Computed values

[r2SCAN+rVV10] CoCs₂S₂ in Ibam: elastic tensor component C11 = 35.6 GPa, elastic tensor component C12 = 17.5 GPa, elastic tensor component C13 = 15.9 GPa, elastic tensor component C22 = 46.0 GPa, elastic tensor component C23 = 12.1 GPa, elastic tensor component C33 = 64.5 GPa